According to DFT (r2SCAN), an O atom (bonded to 2 Ga and 1 Zn; 2.96 Å from the defect) at interstitial H (charge -1; as H on metal; nearest metals Zn at 1.6 Å, In at 1.8 Å, In at 3.4 Å, In at 3.4 Å and Zn at 3.4 Å) in a-InGaZnO4 model prepared by cooling at 3 K/ps (remark: not checked against measurements; a learned potential made the glass; usually not the lowest form at this charge; includes a lasting rearrangement of the glass; without the cell's charged background, about 0.2 eV higher per unit of positive charge; with the core hole its sign may differ) has an initial-state O 1s binding energy relative to the average for oxygen in the defect-free film of 0.37 eV and an initial-state chemical shift of the O 1s XPS binding energy from the same atom's defect-free value of 0.19 eV.